Relaxed structures from a DFT study of a Ga vacancy near the interface of SiO2 on GaN(1-100)

They can include metastable forms and reference structures, such as a clean host or a free molecule. Learned potentials proposed many of the starting structures, and made any amorphous part.

A periodic cell (Ga79H4N80O70Si35, charge +1, net moment 2 μB), relaxed in r2SCAN:
268
Lattice="12.7344 0 0 0 10.3688 0 -0.7418 0.9081 25.2844" pbc="T T T"
N 10.948 4.689 0.434
N 1.497 4.785 0.601
N 4.636 4.871 0.632
Ga 1.427 8.058 0.616
N 1.488 10.074 0.62
Ga 1.57 2.863 0.656
N 7.764 4.603 0.732
Ga 10.977 7.914 0.674
Ga 7.791 8.042 0.681
N 10.928 9.883 0.725
Ga 10.952 2.773 0.777
Ga 4.719 2.924 0.793
Ga 4.614 8.09 0.79
N 4.684 10.044 0.816
N 7.768 10.013 0.928
Ga 7.854 2.723 1.114
Ga 12.554 5.372 1.377
Ga 12.578 0.232 1.581
N 3.089 2.249 1.641
Ga 9.374 5.373 1.561
Ga 3.043 5.536 1.568
N 9.379 7.311 1.625
N 12.596 7.302 1.605
Ga 3.048 0.296 1.677
Ga 6.229 5.45 1.661
N 6.212 7.393 1.68
N 2.97 7.468 1.662
Ga 9.406 0.193 1.805
Ga 6.203 0.273 1.851
N 9.533 2.145 1.926
N 6.175 2.209 1.863
N -0.008 2.37 1.869
N 0.194 2.983 3.162
N -0.029 4.408 3.241
Ga 3.037 2.907 3.422
N 3.025 4.836 3.397
N 9.371 4.755 3.413
Ga 12.54 7.96 3.426
N 12.514 9.912 3.375
N 6.172 4.8 3.496
Ga 9.362 7.921 3.479
Ga 2.951 8.045 3.497
Ga 6.182 8.004 3.526
N 2.941 10.027 3.492
Ga 6.169 2.85 3.636
N 6.139 9.947 3.615
N 9.336 9.857 3.569
Ga 9.534 2.766 3.797
N 1.164 2.383 4.065
Ga 1.283 0.261 4.306
Ga 1.43 5.39 4.34
Ga 10.933 0.26 4.41
N 4.503 2.208 4.446
Ga 10.901 5.335 4.398
Ga 7.783 5.398 4.408
Ga 4.586 5.466 4.404
N 1.367 7.334 4.389
N 7.768 7.339 4.43
N 10.995 7.276 4.375
N 4.546 7.406 4.413
Ga 4.533 0.249 4.46
Ga 7.763 0.203 4.479
N 7.758 2.154 4.479
Ga 10.777 2.8 6.069
N 1.328 10.01 6.147
Ga 1.238 2.878 6.165
N 1.346 4.799 6.17
N 4.539 4.801 6.226
N 7.742 4.759 6.241
N 10.935 4.786 6.226
Ga 1.352 8.024 6.226
Ga 10.939 7.963 6.236
N 10.906 9.9 6.234
Ga 7.72 2.801 6.297
Ga 4.504 2.85 6.266
Ga 4.535 8.023 6.267
Ga 7.741 7.991 6.27
N 7.72 9.936 6.292
N 4.511 9.972 6.265
N 12.404 2.188 7.03
N 2.846 2.205 7.051
Ga 2.938 5.443 7.133
Ga 2.903 10.614 7.134
Ga 12.47 10.596 7.123
N 6.094 2.186 7.162
N 9.299 2.155 7.203
Ga 6.148 5.418 7.159
Ga 9.328 5.4 7.173
Ga 12.501 5.436 7.153
N 9.346 7.346 7.156
N -0.197 7.381 7.191
N 2.928 7.395 7.178
N 6.124 7.366 7.165
Ga 6.116 10.597 7.17
Ga 9.328 10.574 7.171
Ga 2.898 2.833 8.925
Ga 12.442 2.825 8.917
N 2.923 4.789 8.947
Ga 6.122 2.83 8.995
Ga 9.304 2.815 9.023
N -0.246 4.779 8.971
N 6.14 4.782 8.99
N 9.325 4.765 9.002
Ga 2.925 8.025 9.049
Ga 6.115 8.005 9.011
Ga 9.345 7.999 8.992
N 9.318 9.95 8.998
N -0.237 9.967 8.959
N 2.913 9.972 8.958
N 6.107 9.954 8.983
Ga -0.203 8.018 9.051
N 1.308 2.174 9.807
N 4.501 2.178 9.83
N 7.696 2.197 9.948
N 10.902 2.186 9.92
Ga 1.339 5.447 9.899
Ga 4.526 5.431 9.871
Ga 7.739 5.391 9.944
Ga 10.904 5.4 9.948
N 7.737 7.342 9.855
N 10.934 7.354 9.94
Ga 1.339 10.578 9.918
Ga 4.507 10.585 9.896
Ga 7.702 10.61 9.878
Ga 10.914 10.595 9.903
N 4.514 7.382 9.968
N 1.373 7.393 10.065
Ga 4.508 2.833 11.645
Ga 1.332 2.858 11.607
Ga 7.746 8.019 11.644
N 1.33 4.821 11.7
N 4.528 4.79 11.668
N 1.351 9.925 11.738
N 4.493 9.947 11.712
N 10.92 9.941 11.714
N 7.689 9.963 11.671
Ga 7.678 2.821 11.814
Ga 10.912 2.838 11.765
N 7.758 4.762 11.799
N 10.88 4.784 11.794
Ga 4.542 8.012 11.843
Ga 10.933 7.992 11.769
Ga 1.384 8.005 12.014
N 2.905 2.213 12.493
N -0.198 2.136 12.599
N 9.308 2.134 12.629
Ga 2.95 5.402 12.648
N 6.219 7.319 12.601
N 9.297 7.409 12.644
Ga 9.295 10.569 12.587
N 6.049 2.125 12.703
Ga -0.241 5.361 12.744
Ga 6.113 5.363 12.653
Ga -0.234 10.537 12.685
Ga 6.098 10.532 12.657
Ga 2.924 10.603 12.708
Ga 9.317 5.428 12.813
N -0.268 7.314 12.901
N 3.07 7.357 13.104
H 9.343 2.408 13.614
Si 2.857 2.845 14.144
O 2.853 4.433 14.144
Si 0.004 2.752 14.235
O -0.208 4.336 14.243
O 5.958 4.387 14.178
O 6.058 9.524 14.179
O 9.139 9.765 14.185
H 2.848 10.258 14.181
Si 5.723 2.814 14.319
Si 6.345 7.952 14.25
Si 9.195 8.169 14.254
O -0.25 9.609 14.261
Si 12.129 8.069 14.513
O 9.465 5.037 14.59
O 1.474 2.278 14.765
O 4.236 2.326 14.796
O 5.185 7.06 14.939
Si 3.608 7.467 14.894
O 7.803 7.588 14.882
O 10.584 7.744 14.94
O 11.613 1.936 15.057
O 6.642 2.123 15.421
O 3.666 8.904 15.689
O 0.154 7.38 15.752
O 2.834 6.429 15.855
Si 9.346 4.718 16.165
O 7.893 4.107 16.478
Si 11.359 2.313 16.608
O 10.396 3.579 16.631
Si 7.249 2.684 16.808
O 8.221 1.464 17.162
O 0.041 2.714 17.265
O 9.546 5.895 17.259
Si 3.89 9.155 17.295
O 10.761 1.057 17.425
Si 0.087 7.581 17.374
Si 2.772 6.404 17.488
O 0.396 9.157 17.581
O 2.795 10.29 17.673
O 1.229 6.578 17.941
O 6.269 2.963 18.047
O 3.617 7.701 17.976
O 5.29 9.614 18.002
Si 9.347 1.085 18.214
O 3.406 5.088 18.175
O 11.464 7.28 18.174
Si 1.43 9.983 18.492
Si 10.103 6.539 18.628
Si 0.424 2.5 18.819
O 9.056 10.03 18.844
O 0.798 0.958 19.081
O 1.633 3.458 19.16
O 8.958 7.52 19.203
O 9.389 2.24 19.354
O 4.145 2.799 19.4
Si 3.098 4.017 19.36
Si 5.734 2.564 19.507
Si 5.639 9.852 19.596
O 1.821 9.002 19.695
O 6.058 1.025 19.826
O 11.929 2.933 19.755
O 10.436 5.576 19.919
Si 8.565 8.916 19.887
O 6.947 8.994 20.07
Si 10.583 2.395 20.439
O 4.316 9.573 20.516
O 6.396 3.432 20.718
O 3.147 4.673 20.831
Si 2.925 8.78 20.829
O 3.319 7.236 20.91
O 10.889 0.926 21.008
O 8.179 5.339 21.189
O 5.5 5.842 21.229
Si 9.78 5.076 21.32
O 9.419 9.122 21.278
O 10.091 3.493 21.516
Si 6.699 4.788 21.537
Si 3.901 5.895 21.523
O 12.072 9.002 21.805
Si 10.723 9.925 21.839
O 2.095 9.16 22.16
O 10.395 5.768 22.696
Si 0.613 9.308 22.791
O 3.525 5.817 23.115
O 0.368 10.901 23.115
O 6.691 4.643 23.167
O 10.605 10.438 23.377
O 2.679 0.968 23.87
O 5.539 11.188 23.912
O 8.333 11.17 23.878
O 8.312 6.546 23.967
Si 9.916 6.444 24.091
O 5.702 6.815 24.158
O 0.578 8.459 24.171
Si 1.127 1.316 24.266
Si 6.936 5.796 24.266
Si 9.871 1.069 24.373
O 0.752 2.871 24.387
Si 4.105 6.648 24.358
O 10.475 7.902 24.391
Si 4.105 1.363 24.498
O 4.156 2.959 24.528
O 3.543 8.13 24.512
H 7.113 8.771 24.453
Si 6.968 1.266 24.598
O 10.345 2.606 24.582
O 7.132 2.829 24.798
H 0.795 6.03 24.918

A periodic cell (Ga79H4N80O70Si35, charge +3), relaxed in r2SCAN:
268
Lattice="12.7344 0 0 0 10.3688 0 -0.7418 0.9081 25.2844" pbc="T T T"
N 10.87 4.59 0.272
Ga 10.986 2.651 0.486
N 1.408 4.732 0.503
Ga 12.5 5.732 0.519
N 4.552 4.878 0.647
Ga 10.935 7.999 0.624
Ga 1.454 8.139 0.585
N 10.855 9.923 0.619
N 1.48 10.097 0.566
Ga 1.256 2.742 0.674
N 7.743 4.649 0.677
Ga 7.734 8.05 0.666
Ga 4.567 2.929 0.801
Ga 4.567 8.094 0.798
N 4.616 10.055 0.822
Ga 7.76 2.741 0.933
N 7.715 10.022 0.893
Ga 12.531 0.335 1.402
Ga 9.388 5.373 1.49
N 12.575 7.389 1.511
Ga 2.931 5.525 1.562
Ga 6.18 5.461 1.633
N 9.377 7.328 1.577
Ga 9.361 0.229 1.706
Ga 2.983 0.319 1.682
N 9.506 2.171 1.705
N 2.889 2.271 1.684
N 6.175 7.406 1.678
N 2.92 7.466 1.678
Ga 6.156 0.304 1.82
N 6.121 2.248 1.821
N 12.543 9.97 3.277
N 2.958 4.85 3.419
N 9.393 4.804 3.386
Ga 9.385 7.981 3.439
Ga 12.555 7.96 3.357
Ga 2.945 2.931 3.46
Ga 9.455 2.885 3.464
N 6.17 4.831 3.482
Ga 6.175 8.044 3.513
Ga 2.943 8.055 3.507
N 2.929 10.049 3.506
N 9.412 9.974 3.52
Ga 6.17 2.885 3.596
N 6.161 10 3.601
N 12.538 4.252 3.875
N 12.54 2.987 4.132
Ga 1.283 0.235 4.356
Ga 11.056 0.197 4.353
Ga 7.801 0.255 4.448
N 4.488 2.247 4.433
N 7.871 2.225 4.413
N 1.02 2.328 4.387
N 11.327 2.316 4.393
Ga 10.894 5.392 4.433
Ga 4.575 5.486 4.4
Ga 7.777 5.459 4.385
N 1.343 7.35 4.4
N 11.003 7.328 4.356
N 4.547 7.43 4.409
N 7.795 7.403 4.392
Ga 4.539 0.28 4.458
Ga 1.449 5.411 4.456
N 4.565 4.828 6.223
N 7.781 4.815 6.213
Ga 10.975 8.023 6.233
N 1.361 10.01 6.187
N 10.979 9.998 6.187
Ga 4.563 2.878 6.272
Ga 7.785 2.864 6.262
N 1.387 4.814 6.276
N 10.939 4.81 6.265
Ga 1.375 8.037 6.262
Ga 4.563 8.049 6.272
Ga 7.771 8.038 6.255
N 4.553 9.998 6.26
N 7.774 9.989 6.257
Ga 1.365 2.895 6.397
Ga 10.959 2.891 6.399
N 2.965 2.205 7.139
N 6.176 2.221 7.13
N 9.383 7.405 7.142
Ga 6.163 0.26 7.165
N -0.208 2.203 7.217
N 9.368 2.201 7.169
Ga -0.209 5.477 7.219
Ga 3 5.475 7.196
Ga 6.178 5.453 7.158
Ga 9.335 5.461 7.202
N -0.191 7.414 7.208
N 2.962 7.42 7.192
N 6.164 7.402 7.15
Ga -0.197 10.609 7.196
Ga 2.961 10.613 7.172
Ga 9.372 10.608 7.161
Ga 2.978 2.85 9.01
Ga 6.175 2.855 8.994
N -0.214 4.807 9.02
N 2.969 4.805 8.99
N 6.177 4.807 8.977
N 9.357 4.795 9.008
Ga 6.152 8.031 9.016
Ga 9.382 8.034 9.006
N -0.198 9.979 9.003
N 2.957 9.987 8.986
N 6.153 9.981 8.97
N 9.368 9.988 8.979
Ga 9.343 2.848 9.061
Ga -0.219 2.855 9.073
Ga -0.17 8.034 9.099
Ga 2.964 8.043 9.084
N 1.387 2.186 9.879
N 4.581 2.192 9.86
N 7.743 2.216 9.943
Ga 1.384 5.471 9.949
Ga 4.577 5.454 9.904
N 7.773 7.37 9.853
Ga 4.561 10.599 9.922
Ga 7.744 10.629 9.887
Ga 10.949 10.617 9.941
N 10.93 2.209 9.964
Ga 7.765 5.419 9.957
Ga 10.929 5.428 9.991
N 4.561 7.402 9.977
N 10.957 7.378 9.956
Ga 1.391 10.588 9.971
N 1.411 7.412 10.086
Ga 4.561 2.848 11.684
Ga 1.388 2.874 11.677
N 1.366 4.834 11.737
N 4.568 4.804 11.688
Ga 7.777 8.036 11.659
N 4.535 9.96 11.727
N 7.729 9.981 11.673
N 10.952 9.956 11.738
Ga 7.712 2.837 11.832
Ga 10.941 2.854 11.826
N 7.782 4.777 11.79
N 10.909 4.799 11.818
Ga 10.962 8.007 11.801
N 1.391 9.936 11.777
Ga 4.577 8.028 11.872
Ga 1.423 8.019 12.063
N 2.962 2.224 12.534
N -0.157 2.15 12.627
N 6.254 7.333 12.612
Ga 9.327 10.585 12.618
N 6.094 2.137 12.719
N 9.332 2.148 12.657
Ga 2.992 5.416 12.679
Ga 6.152 5.38 12.677
N 9.322 7.417 12.655
Ga 6.14 10.545 12.68
Ga -0.199 10.551 12.723
Ga 2.972 10.616 12.745
Ga -0.21 5.372 12.782
Ga 9.333 5.438 12.821
N -0.239 7.322 12.915
N 3.1 7.367 13.122
H 9.345 2.431 13.641
Si 2.905 2.861 14.188
O 2.893 4.447 14.171
O 6.005 4.399 14.192
O 6.09 9.531 14.192
O 9.163 9.767 14.204
H 2.906 10.261 14.215
Si 0.041 2.758 14.273
Si 5.77 2.828 14.341
O -0.194 4.339 14.274
Si 6.372 7.959 14.271
Si 9.218 8.172 14.274
O -0.224 9.608 14.283
Si 12.154 8.068 14.534
O 9.394 4.945 14.563
O 1.516 2.296 14.797
O 4.286 2.345 14.831
O 5.211 7.06 14.945
Si 3.633 7.464 14.928
O 7.829 7.586 14.897
O 10.608 7.73 14.942
O 11.654 1.907 15.058
O 6.695 2.117 15.416
O 3.687 8.902 15.711
O 0.178 7.364 15.759
O 2.86 6.423 15.884
Si 9.31 4.66 16.146
Si 11.338 2.263 16.602
O 10.338 3.497 16.592
O 7.868 4.087 16.569
Si 7.243 2.64 16.844
O 8.193 1.394 17.169
O 9.593 5.882 17.158
O -0.017 2.711 17.299
Si 3.887 9.154 17.32
O 10.75 0.983 17.387
Si 0.09 7.573 17.381
Si 2.774 6.399 17.52
O 0.389 9.152 17.576
O 2.787 10.286 17.688
O 1.227 6.573 17.959
O 3.611 7.702 18.007
O 5.282 9.618 18.027
O 6.238 2.877 18.071
Si 9.343 1.008 18.186
O 3.398 5.084 18.221
O 11.453 7.282 18.167
Si 10.089 6.513 18.548
Si 1.416 9.979 18.492
Si 0.389 2.486 18.844
O 9.072 9.957 18.83
O 0.782 0.948 19.088
O 8.901 7.447 19.118
O 1.583 3.469 19.164
O 9.388 2.162 19.324
O 4.09 2.75 19.391
Si 3.062 3.985 19.373
Si 5.677 2.514 19.529
Si 5.618 9.816 19.625
O 1.787 9.003 19.706
O 11.909 2.866 19.825
O 10.393 5.513 19.821
Si 8.538 8.832 19.833
O 6.007 0.989 19.909
O 6.933 8.951 20.064
Si 10.534 2.338 20.445
O 4.304 9.486 20.545
O 6.308 3.419 20.741
Si 2.887 8.74 20.83
O 3.12 4.597 20.868
O 3.201 7.176 20.91
O 10.79 0.891 21.104
O 8.096 5.343 21.068
Si 9.684 5.032 21.188
O 9.413 8.981 21.224
O 5.425 5.846 21.266
O 9.979 3.467 21.46
Si 6.638 4.797 21.501
Si 3.819 5.859 21.533
O 12.055 8.941 21.781
Si 10.677 9.818 21.8
O 2.065 9.132 22.175
O 10.271 5.753 22.577
Si 0.579 9.273 22.776
O 6.743 4.72 23.147
O 3.436 5.803 23.134
O 0.288 10.861 23.12
O 10.484 10.196 23.385
O 2.64 0.934 23.81
O 8.21 11.059 23.784
O 8.242 6.739 23.924
O 5.438 11.135 23.892
Si 9.801 6.37 23.969
Si 9.757 0.982 24.218
Si 1.106 1.326 24.197
Si 6.889 5.902 24.215
O 5.606 6.85 24.152
O 0.524 8.427 24.176
O 10.17 2.536 24.256
O 0.793 2.89 24.328
Si 4.011 6.654 24.358
H 7.024 8.784 24.442
Si 6.881 1.214 24.524
Si 4.031 1.348 24.485
O 10.647 7.68 24.471
O 3.449 8.134 24.534
O 4.069 2.943 24.56
O 7.033 2.783 24.666
H 0.99 5.724 24.813

A periodic cell (Ga79H4N80O70Si35, charge +1), relaxed in r2SCAN:
268
Lattice="12.7344 0 0 0 10.3688 0 -0.7418 0.9081 25.2844" pbc="T T T"
N 10.867 4.557 0.307
Ga 10.975 2.603 0.547
N 1.392 4.728 0.558
N 4.548 4.872 0.641
Ga 12.471 5.698 0.642
Ga 1.433 8.142 0.61
N 10.828 9.898 0.629
N 1.453 10.103 0.584
Ga 1.247 2.735 0.715
N 7.729 4.624 0.677
Ga 7.729 8.025 0.681
Ga 10.922 7.979 0.666
Ga 4.555 2.916 0.79
Ga 4.558 8.089 0.806
N 4.6 10.048 0.818
Ga 7.745 2.708 0.932
N 7.685 9.996 0.884
Ga 12.495 0.346 1.455
Ga 9.371 5.324 1.527
N 12.569 7.396 1.548
Ga 6.174 5.44 1.648
Ga 2.936 5.524 1.596
N 9.361 7.283 1.584
Ga 9.328 0.2 1.73
Ga 2.975 0.326 1.694
N 9.448 2.138 1.7
N 2.902 2.278 1.68
N 6.163 7.386 1.679
N 2.915 7.468 1.679
Ga 6.139 0.291 1.827
N 6.095 2.235 1.81
N 12.507 10.011 3.316
N 9.397 4.75 3.39
N 3.006 4.869 3.433
Ga 12.552 8.006 3.402
Ga 9.421 2.784 3.525
Ga 2.982 2.933 3.483
N 6.176 4.816 3.483
Ga 9.375 7.937 3.453
Ga 6.176 8.023 3.521
Ga 2.944 8.077 3.515
N 9.348 9.884 3.51
N 2.924 10.05 3.505
Ga 6.144 2.864 3.599
N 0.11 3.114 3.642
N 6.138 9.97 3.597
N 0.016 4.371 3.79
Ga 1.278 0.349 4.331
Ga 7.777 0.234 4.447
Ga 10.939 0.248 4.392
N 4.504 2.235 4.446
N 7.752 2.193 4.421
N 1.269 2.423 4.353
Ga 10.95 5.336 4.377
Ga 7.798 5.413 4.386
Ga 4.596 5.487 4.409
N 11.008 7.295 4.354
N 1.362 7.387 4.415
N 4.548 7.429 4.42
N 7.782 7.358 4.404
Ga 4.53 0.276 4.458
N 10.808 2.103 4.547
Ga 1.501 5.455 4.506
N 4.58 4.826 6.238
N 7.788 4.782 6.221
N 10.97 4.78 6.222
Ga 10.976 7.989 6.231
N 10.963 9.928 6.222
N 1.362 10.038 6.169
Ga 7.784 2.821 6.263
Ga 10.924 2.807 6.265
Ga 1.357 2.905 6.299
Ga 4.559 2.87 6.277
N 1.429 4.839 6.32
Ga 7.778 8.015 6.254
Ga 1.379 8.067 6.259
Ga 4.567 8.051 6.275
N 4.549 9.998 6.267
N 7.766 9.966 6.266
N 2.954 2.22 7.143
N 9.381 7.366 7.147
Ga 2.949 0.267 7.159
N -0.209 2.204 7.177
N 6.163 2.211 7.155
N 9.337 2.189 7.232
Ga 6.196 5.438 7.155
Ga 9.37 5.416 7.168
Ga -0.2 5.452 7.193
Ga 3.013 5.48 7.212
N -0.177 7.398 7.208
N 2.968 7.431 7.203
N 6.166 7.39 7.16
Ga 6.162 10.623 7.162
Ga 9.375 10.605 7.158
Ga 12.522 10.616 7.161
Ga -0.224 2.844 9.01
Ga 6.176 2.848 8.997
Ga 2.971 2.852 8.987
N -0.211 4.802 9.016
N 2.983 4.809 9.013
N 6.184 4.802 8.99
N 9.365 4.789 9.005
Ga 6.156 8.027 9.01
Ga 9.383 8.02 8.989
N -0.196 9.978 8.992
N 2.957 9.992 8.985
N 6.152 9.976 8.979
N 9.36 9.971 8.99
Ga 9.338 2.836 9.051
Ga -0.17 8.032 9.073
Ga 2.967 8.05 9.075
N 1.379 2.191 9.871
N 4.574 2.195 9.868
Ga 7.779 5.413 9.944
Ga 1.383 5.467 9.933
Ga 4.586 5.453 9.905
N 7.775 7.364 9.859
Ga 1.384 10.596 9.948
Ga 4.559 10.604 9.912
Ga 7.746 10.628 9.881
Ga 10.949 10.613 9.919
N 7.736 2.214 9.97
N 10.937 2.203 9.959
Ga 10.937 5.419 9.97
N 4.563 7.404 9.984
N 10.963 7.373 9.953
N 1.413 7.412 10.086
Ga 1.384 2.877 11.654
Ga 4.559 2.851 11.675
N 1.368 4.839 11.735
N 4.575 4.808 11.698
Ga 7.78 8.037 11.651
N 4.535 9.966 11.729
N 7.727 9.981 11.679
N 10.954 9.957 11.732
Ga 7.714 2.837 11.83
Ga 10.945 2.851 11.799
N 7.788 4.779 11.796
N 10.913 4.799 11.815
Ga 10.963 8.009 11.78
N 1.392 9.941 11.768
Ga 4.582 8.032 11.86
Ga 1.42 8.021 12.032
N 2.957 2.233 12.533
N -0.155 2.152 12.625
N 6.257 7.337 12.618
Ga 9.33 10.586 12.604
N 6.091 2.142 12.729
N 9.34 2.15 12.656
Ga 2.992 5.419 12.669
Ga 6.159 5.381 12.674
N 9.326 7.42 12.654
Ga 6.139 10.549 12.674
Ga -0.198 10.551 12.705
Ga 2.968 10.621 12.731
Ga -0.209 5.372 12.768
Ga 9.342 5.438 12.809
N -0.237 7.325 12.911
N 3.105 7.372 13.121
H 9.364 2.428 13.64
Si 2.901 2.87 14.178
O 6.009 4.407 14.201
O 2.891 4.457 14.17
O 6.094 9.54 14.197
O 9.173 9.773 14.2
H 2.898 10.279 14.206
Si 0.042 2.764 14.26
Si 5.764 2.836 14.337
O -0.196 4.345 14.272
Si 6.378 7.968 14.267
Si 9.224 8.178 14.264
O -0.224 9.616 14.278
Si 12.155 8.074 14.518
O 9.414 4.972 14.569
O 1.514 2.309 14.802
O 4.279 2.359 14.836
Si 3.636 7.473 14.908
O 7.835 7.598 14.899
O 10.611 7.739 14.945
O 5.216 7.077 14.957
O 11.661 1.914 15.061
O 6.681 2.131 15.429
O 3.681 8.909 15.704
O 0.178 7.375 15.754
O 2.862 6.436 15.873
Si 9.326 4.674 16.144
Si 11.346 2.271 16.6
O 10.345 3.505 16.596
O 7.878 4.107 16.559
Si 7.245 2.665 16.84
O 8.199 1.424 17.17
O 9.608 5.88 17.178
O -0.012 2.715 17.307
Si 3.891 9.159 17.308
O 10.753 0.994 17.389
Si 0.093 7.584 17.371
Si 2.779 6.41 17.505
O 0.394 9.163 17.571
O 2.794 10.293 17.685
O 1.233 6.586 17.949
O 3.621 7.707 17.998
O 5.286 9.626 18.015
O 6.249 2.911 18.073
Si 9.346 1.031 18.188
O 3.398 5.091 18.203
O 11.463 7.296 18.17
Si 1.426 9.981 18.491
Si 10.1 6.526 18.562
Si 0.398 2.488 18.849
O 9.059 9.981 18.826
O 0.794 0.95 19.092
O 8.907 7.468 19.105
O 1.598 3.467 19.16
O 9.4 2.187 19.322
O 4.106 2.777 19.401
Si 3.07 4.005 19.37
Si 5.694 2.536 19.531
Si 5.62 9.832 19.614
O 1.801 8.993 19.692
O 11.923 2.872 19.832
O 10.41 5.548 19.849
Si 8.54 8.849 19.831
O 6.02 1.004 19.884
O 6.932 8.962 20.055
Si 10.542 2.35 20.453
O 4.3 9.522 20.529
O 6.336 3.424 20.742
Si 2.891 8.763 20.837
O 3.11 4.638 20.853
O 3.238 7.208 20.926
O 10.789 0.896 21.089
O 8.11 5.355 21.064
Si 9.699 5.054 21.217
O 9.417 8.994 21.213
O 5.435 5.838 21.258
O 9.992 3.482 21.461
Si 6.657 4.802 21.514
Si 3.832 5.876 21.546
O 12.058 8.962 21.783
Si 10.676 9.831 21.812
O 2.056 9.172 22.159
O 10.284 5.755 22.605
Si 0.576 9.307 22.79
O 6.765 4.714 23.145
O 3.439 5.807 23.133
O 0.269 10.892 23.12
O 10.463 10.206 23.381
O 2.608 0.93 23.821
O 8.183 11.044 23.784
O 8.258 6.711 23.934
O 5.406 11.105 23.878
Si 9.82 6.349 24.021
O 5.611 6.827 24.127
Si 9.725 0.971 24.245
Si 1.078 1.335 24.229
Si 6.899 5.888 24.234
O 0.542 8.462 24.177
O 10.127 2.526 24.273
O 0.774 2.902 24.348
Si 4.018 6.649 24.371
Si 6.846 1.189 24.525
Si 4.009 1.336 24.488
O 4.048 2.933 24.537
O 10.661 7.66 24.514
O 3.469 8.135 24.524
H 7.022 8.752 24.455
O 6.958 2.761 24.649
H 0.945 5.734 24.862
